Y<sub>2</sub>NbRh<sub>3</sub> in R-3m, rhombohedral by r2SCAN (remark: metallic, and in good metals electrons carry most of the heat) => ratio of bulk modulus to shear modulus 2.51, longitudinal sound velocity 5.13 km/s, transverse acoustic velocity 2.62 km/s, average speed of sound 2.93 km/s, Debye temperature (Θ<sub>D</sub>) 329 K, minimum lattice thermal conductivity 0.82 W/mK
Pt6AuIn in P4/mmm by r2SCAN (remark: metallic, and in good metals electrons carry most of the heat) => ratio of bulk modulus to shear modulus 4.73, longitudinal sound velocity 3.90 km/s, transverse acoustic velocity 1.59 km/s, average speed of sound 1.80 km/s, Debye temperature (Θ<sub>D</sub>) 212 K, minimum lattice thermal conductivity 0.62 W/mK
La<sub>4</sub>PtSeS<sub>2</sub> in P2/m, monoclinic by r²SCAN+rVV10 (remark: metallic, and in good metals electrons carry most of the heat) => ratio of bulk modulus to shear modulus 2.27, longitudinal sound velocity 4.19 km/s, transverse acoustic velocity 2.21 km/s, average speed of sound 2.47 km/s, Debye temperature (Θ<sub>D</sub>) 246 K, minimum lattice thermal conductivity 0.54 W/mK
InAl<sub>2</sub>N<sub>3</sub> in Cmc2<sub>1</sub>, orthorhombic by r2SCAN => ratio of bulk modulus to shear modulus 1.80, longitudinal sound velocity 8.12 km/s, transverse acoustic velocity 4.59 km/s, average speed of sound 5.10 km/s, Debye temperature (Θ<sub>D</sub>) 666 K, minimum lattice thermal conductivity 1.9 W/mK
ErTl3 in Pm-3m by r2SCAN (remark: metallic, and in good metals electrons carry most of the heat) => ratio of bulk modulus to shear modulus 3.42, longitudinal sound velocity 2.50 km/s, transverse acoustic velocity 1.15 km/s, average speed of sound 1.29 km/s, Debye temperature (Θ<sub>D</sub>) 130 K, minimum lattice thermal conductivity 0.30 W/mK
Lu<sub>5</sub>Si<sub>3</sub>O in I4/mcm, tetragonal by r2SCAN (remark: metallic, and in good metals electrons carry most of the heat) => ratio of bulk modulus to shear modulus 1.48, longitudinal sound velocity 4.17 km/s, transverse acoustic velocity 2.49 km/s, average speed of sound 2.76 km/s, Debye temperature (Θ<sub>D</sub>) 301 K, minimum lattice thermal conductivity 0.68 W/mK
YPd<sub>9</sub>In<sub>2</sub> in P4/mmm, tetragonal by r2SCAN (remark: metallic, and in good metals electrons carry most of the heat) => ratio of bulk modulus to shear modulus 3.41, longitudinal sound velocity 4.42 km/s, transverse acoustic velocity 2.03 km/s, average speed of sound 2.28 km/s, Debye temperature (Θ<sub>D</sub>) 268 K, minimum lattice thermal conductivity 0.73 W/mK
V<sub>4</sub>AlSnC<sub>2</sub> in P-6m2, hexagonal by r2SCAN (remark: metallic, and in good metals electrons carry most of the heat) => ratio of bulk modulus to shear modulus 1.53, longitudinal sound velocity 7.35 km/s, transverse acoustic velocity 4.34 km/s, average speed of sound 4.81 km/s, Debye temperature (Θ<sub>D</sub>) 616 K, minimum lattice thermal conductivity 1.6 W/mK